First-principles data

- Ag₂S₆ScZr₂ (P3̄1m, #162): DFT-r2SCAN resistivity times mean free path along worst axis 54.6 ×10⁻¹⁶ Ω m²
- CaNiP₂Ru (I4̄m2, #119): DFT-r2SCAN mean Bader charge (Ca) 1.38 e, mean Bader charge (Ni) 0.08 e, mean Bader charge (Ru) -0.23 e, mean Bader charge (P) -0.62 e
- Ru₂Si₂Sr (Fddd, #70): DFT-r2SCAN elastic constant (C44) 55.6 GPa, elastic constant (C55) 66.5 GPa, elastic constant (C66) 50.5 GPa
- C₃Eu₄I₃LiN₆ (P6₃/mmc, #194): DFT-r2SCAN bulk modulus 47 GPa
- SiO₂ (silica) (I4̄, #82): DFT-r2SCAN field gradient Vzz (Si) 0.55 ×10²¹ V/m², field gradient's asymmetry (Si) 0.53
- F₆Hg₂Sn (P1̄, #2): r2SCAN+rVV10 formation energy -2.2 eV/atom
- AuPdSc₂ (Fm3̄m, #225): DFT-r2SCAN states at the Fermi level 0.68 per eV per atom
- YRu3B2 (P6/mmm): DFT-r2SCAN field gradient Vzz (B) -0.17 ×10²¹ V/m², field gradient's asymmetry (B) 0.00, quadrupole coupling size (B) 0.166 MHz, highest NQR line (B) 0.083 MHz
- Bi2MgS4 (R-3m): r2SCAN+rVV10 bulk modulus 40 GPa
- Br₉Cr₂Cs₃Sr (P3̄m1, #164): DFT-HSE06 sizes of the largest moments within atomic spheres (Cr) 3.62 μB
- Mn₂Rh₃Sb (P3̄m1, #164): DFT-r2SCAN site moments (Mn) 4.00 μB
- AgLa₇Pt₂ (P4/mbm, #127): DFT-r2SCAN states at Fermi level with spin-orbit coupling 1.00 per eV per atom